Computed values

the dipolar dissociation (DD) channel e⁻ + SnHCl$_{3}$ → Cl⁻ + [SnHCl$_{2}$]⁺ + e⁻ (gas phase) was studied in ωB97M-V//ωB97X-D3(BJ) (remark: not checked against measurements), where its thermochemical threshold at 0 K equals 8.37 eV.
Within ωB97M-V//ωB97X-D3(BJ), the gas-phase dissociative ionization e⁻ + HfCl4(SMe2) → HfCl3(SMe2) + Cl⁺ + 2 e⁻ (remark: not checked against measurements) is found to have a thermochemical threshold at 0 K of 18.12 eV.
Within r²SCAN-D4//ωB97X-D3(BJ), the gas-phase dissociative ionization e⁻ + Hf(OEt) → Hf⁺ + OEt + 2 e⁻ (remark: not checked against measurements; an atom's spin-orbit lowering may be too small; a structure keeps a stray imaginary mode) is found to have a thermochemical threshold at 0 K of 11.65 eV.
Within ωB97M-V//ωB97X-D3(BJ), the gas-phase ion-pair formation e⁻ + SiMe3Et → SiMe2Et⁺ + CH3⁻ + e⁻ (remark: not checked against measurements) is found to have a thermochemical threshold at 0 K of 9.94 eV.
Within ωB97M-V//ωB97X-D3(BJ), the gas-phase dissociative ionization e⁻ + GaOCl → GaO⁺ + Cl + 2 e⁻ (remark: not checked against measurements; unsure, as CCSD(T) disagrees) is found to have a thermochemical threshold at 0 K of 13.42 eV.
the dissociation of an isolated TiF$_{2}$Cl$_{2}$ molecule into TiF$_{2}$Cl and Cl⁻ upon capture of a free electron was studied in ωB97M-V//ωB97X-D3(BJ) (remark: not checked against measurements), where its thermochemical threshold at 0 K equals 0.18 eV.
Within CCSD(T)//ωB97X-D3(BJ), the ion-pair dissociation channel e⁻ + CH$_{2}$ClCH$_{2}$Cl → CH$_{2}$Cl⁻ + CH$_{2}$Cl⁺ + e⁻ (gas phase) (parent molecule: 1,2-dichloroethane) (remark: not checked against measurements) is found to have a thermochemical threshold at 0 K of 11.74 eV.
Within CCSD(T)//ωB97X-D3(BJ), the WHF⁺ + H + 2e⁻ channel in electron ionization of gaseous WH$_{2}$F (remark: not checked against measurements) is found to have a thermochemical threshold at 0 K of 11.31 eV.